{"compound": "fluorinated monoclinic-HfO2(001) slab with 7.6 bridging F atoms/nm²", "system": "recoil ejection of F from the surface, θ = 50° from the outward normal, φ random over open azimuths, highest atom F with 2 F-Hf surface bonds, 1.06 nm² cell, T = 0 K", "method": "r2SCAN", "mean fluorine-hafnium bond length to the surface before the kick [Å]": 2.10, "Bader charge on the kicked F atom before the kick [e]": -0.73, "mean partial charge from Bader analysis on the hafnium attached to it before momentum transfer [e]": 2.65}